Simulation summary

According to r2SCAN, La<sub>2</sub>MgCu<sub>4</sub>Ga<sub>3</sub> (space group P-4m2, no. 115) (remark: metallic, and in good metals electrons carry most of the heat) has a bulk over shear modulus of 3.01, a longitudinal sound speed of 4.17 km/s, a transverse sound speed of 2.00 km/s, a mean sound speed of 2.25 km/s, a Debye temperature of 251 K and a minimum lattice thermal conductivity of 0.64 W/(m K).